First-principles data

- Ba₃O₉PdTe₂ in P3̄m1: HSE06 calculated band-gap energy 0.37 eV
- thulium nickel borocarbide in I4/mmm: r2SCAN resistivity–mean free path product along the worst axis 10.4 ×10⁻¹⁶ Ω m²
- Ce₂Cs₃Se₆Y in C2/m: r²SCAN+rVV10 shifted to the HSE06 gap refractive index at 589 nm normal to the ab plane 2.08, b-axis refractive index at 589 nm 2.15, index of refraction for a-polarized light (589 nm) 2.15
- Ba2GeSe4 in Ama2: r²SCAN+rVV10 shifted to the HSE06 gap photon energy at which the direct absorption coefficient reaches 1 μm⁻¹ 3.30 eV, calculated absorption onset relative to the band gap 0.56 eV, photon energy at which the direct absorption coefficient reaches 10 μm⁻¹ 3.46 eV, absorption coefficient at 589 nm from direct transitions 0.00 per μm, ideal solar cell efficiency for a 0.5 μm thick absorber with direct absorption only 2.0 %